DFT results

Al1 Co1 Pd1 Sc1 (F-43m), (110) slab, 4.3 Å slab / DFT (r2SCAN) (remark: doubtful: it includes the strain energy of another functional's geometry) / surface energy σ 1.58 J m⁻²
Pd1 Rb2 S1 Se1 (Cmc21), (100) slab, 7.4 Å slab / MS-PBEl (remark: doubtful: it includes the strain energy of another functional's geometry) / surface energy σ 0.52 J m⁻²
Ag3AsS4 (Pmn21), (100) surface, 15.5 Å film / HISS (remark: doubtful: it includes the strain energy of another functional's geometry) / surface energy σ 0.27 J m⁻²
La2 Ru1 Zn4 (P4/nmm), (100) slab, 7.1 Å slab / DFT (PBEsol) / surface energy σ 1.10 J m⁻²
Ga1 Y1 Zr2 (Cmcm), (110) slab, 4.2 Å slab / DFT (r2SCAN) / surface energy σ 1.59 J m⁻²
Mg2PdAl (P63/mmc), (0001) surface, 8.6 Å film / r2SCAN+D3(BJ)-ATM (remark: doubtful: it includes the strain energy of another functional's geometry) / surface energy σ 0.98 J m⁻²
Sc4BBrCl4 (C2/m), (010) surface, 3.6 Å film / vdW-DF3-opt2 (remark: doubtful: it includes the strain energy of another functional's geometry) / surface energy σ 0.89 J m⁻²
Ni2 Si3 Ti1 (I4/mmm), (101) slab, 7.3 Å slab / DFT (PBEsol) / surface energy σ 2.04 J m⁻²